Computed values

r2SCAN meta-GGA run on CaY3S4 (space group Pmmm) finished: average Bader charge of Ca = 1.44 e, average Bader charge of Y = 1.75 e, average Bader charge of S = -1.67 e
r2SCAN meta-GGA run on CaYSn2 (space group Pmc2_1) finished: average Bader charge of Ca = 1.34 e, average Bader charge of Y = 1.53 e, average Bader charge of Sn = -1.43 e
r2SCAN+rVV10 run on C16H14N2O4Zn (space group P-1) finished: average Bader charge of N = -1.35 e, average Bader charge of H = 0.08 e, average Bader charge of Zn = 1.33 e, average Bader charge of C = 0.33 e, average Bader charge of O = -1.26 e
r2SCAN+rVV10 run on CrW3S8 (space group P-6m2) finished: average Bader charge of Cr = 1.30 e, average Bader charge of W = 1.45 e, average Bader charge of S = -0.71 e
r2SCAN meta-GGA run on Ba2Au3SnGe4 (space group P-4m2) finished: average Bader charge of Ba = 1.30 e, average Bader charge of Au = -0.85 e, average Bader charge of Sn = 0.16 e, average Bader charge of Ge = -0.05 e
r2SCAN meta-GGA run on NaPd3Sn2 (space group P6mm) finished: average Bader charge of Na = 0.82 e, average Bader charge of Pd = -0.56 e, average Bader charge of Sn = 0.43 e
r2SCAN+rVV10 run on La4PtAsS2 (space group P2/m) finished: average Bader charge of La = 1.62 e, average Bader charge of Pt = -1.75 e, average Bader charge of As = -1.75 e, average Bader charge of S = -1.49 e
r2SCAN meta-GGA run on PtRh5Te8 (space group F-43m) finished: average Bader charge of Pt = -0.53 e, average Bader charge of Rh = -0.22 e, average Bader charge of Te = 0.20 e